{"formula": "hexagonal diamond Si", "case": "(11-20) facet, 7.6 Å film, hydrogen-capped", "xc": "PBE", "ionization energy [eV]": 4.92}
{"formula": "tetragonal CdPtY", "sg": "I4mm", "xc": "PBEsol", "lowest ω_opt(Γ) (< 0 if imaginary) [1/cm]": 89.21}
{"formula": "orthorhombic Au3K2", "sg": "Immm", "case": "(100) facet, 7.3 Å film", "xc": "r²SCAN", "mean nearest-neighbour distance [Å]": 2.964, "slab thickness between the outermost nuclei [Å]": 5.599, "minimum nearest-neighbour distance [Å]": 2.655}
{"formula": "TiCoCu2", "sg": "Pmmm", "case": "(110) surface, 4.3 Å film", "xc": "revPBE", "remark": "doubtful: it includes the strain energy of another functional's geometry", "E_surf [J m-2]": 1.76}
{"formula": "trigonal ordered Sn0.25Ge0.625Si0.125", "sg": "P3m1", "xc": "B3LYP", "remark": "doubtful", "calculated E_LUMO − E_HOMO [eV]": 0.092}
{"formula": "rhombohedral ZnGeN2", "sg": "R-3m", "case": "neutral vacancy on the zinc sublattice (V_Zn), 28-atom cell", "xc": "r2SCAN+rVV10", "remark": "doubtful: the moment doesn't fit the electron count, so bands are partly filled on this k-mesh", "total spin moment per cell [μ_B]": 0.941, "maximum site-projected spin moment [μ_B]": 0.056}
{"formula": "monoclinic ordered W0.5Mo0.5Se0.5Te1.5", "sg": "Pm", "case": "two-dimensional structure, 1 layer", "xc": "rev-vdW-DF2", "remark": "doubtful", "ionization energy [eV]": 5.22}
{"formula": "Si3Ge5", "sg": "P-42m", "case": "neutral Si vacancy (site 1 of 2), under -1% of biaxial strain in the (001) plane, 32-atom cell, Si-rich", "xc": "PBEsol", "remark": "doubtful: it includes the strain energy of another functional's geometry", "defect formation energy [eV]": 2.75}